DFT results

Ca3Al4Cd2 (space group P-62m, #189)
functional: SCAN+rVV10
formation energy per atom: -0.3 eV/atom

GaIn3P3Sb (space group Cm, #8)
functional: MS-B86bl
formation energy per atom: -0.1 eV/atom

L12 PtPd3 (space group Pm-3m)
functional: SCAN
formation energy per atom: 0.0 eV/atom

WRh3 (space group P63/mmc, #194)
functional: r²SCAN+rVV10
formation energy per atom: -0.3 eV/atom

RuCu3 (space group Pmmm, #47)
functional: TM
formation energy per atom: 0.2 eV/atom

TiTa2Nb3N6 (space group P3m1, #156)
functional: PET-OMat-S (machine-learned potential)
formation energy per atom: -1.2 eV/atom

Ru2PtIn (space group I4/mmm, #139)
functional: DFT-HSE06
remark: doubtful: it includes the strain energy of another functional's geometry
formation energy per atom: 0.1 eV/atom

full-Heusler FeCo2In
functional: DFT-PBEsol
formation energy per atom: 0.1 eV/atom